Al3Mo2Cu [P4/mmm] | HISS (remark: without LO-TO splitting) | highest optical phonon frequency at Γ 379 cm-1
Mg2IrO4 [P2/m] | PBEsol (remark: doubtful; without LO-TO splitting) | highest optical phonon frequency at Γ 660 cm-1
MgCdPd4Ga2 [P4/mmm] | MACE-MPA-0 (machine-learned potential) (remark: without LO-TO splitting) | highest optical phonon frequency at Γ 268 cm-1
RbMgAgTe2 [I-4m2] | PBEsol (remark: without LO-TO splitting) | highest optical phonon frequency at Γ 256 cm-1
CoZn [Pmmn] | r2SCAN (remark: doubtful; without LO-TO splitting) | highest optical phonon frequency at Γ 272 cm-1
Cs2CuAuI6 [I4/mmm] | PBEsol (remark: without LO-TO splitting) | highest optical phonon frequency at Γ 256 cm-1
9R-BaGeO3 [R-3m] | PBEsol (remark: without LO-TO splitting) | highest optical phonon frequency at Γ 715 cm-1
Fe3PtCo4 [P4/mmm] | PET-OMat-S (machine-learned potential) (remark: without LO-TO splitting) | highest optical phonon frequency at Γ 292 cm-1